r²SCAN gives the Mg-Mn-Cu-In compound MgMnCu<sub>4</sub>In<sub>2</sub> (P4/mmm, no. 123) a number of electrons in occupied 3d states per Mn atom of 5.6, an E<sub>F</sub>-referenced center of mass of the occupied Mn 3d partial DOS of -3.34 eV, a number of electrons in occupied 3d states per Cu atom of 9.8, an E<sub>F</sub>-referenced center of mass of the occupied Cu 3d partial DOS of -3.46 eV, a number of electrons in occupied 5s states per In atom of 1.4 and an E<sub>F</sub>-referenced center of mass of the occupied In 5s partial DOS of -6.57 eV.
r²SCAN predicts that the Pd-Zn-Bi compound Pd<sub>8</sub>ZnBi<sub>2</sub> (C2/m, no. 12) has a number of electrons in occupied 6p states per Bi atom of 3.0 and an E<sub>F</sub>-referenced center of mass of the occupied Bi 6p partial DOS of -4.02 eV.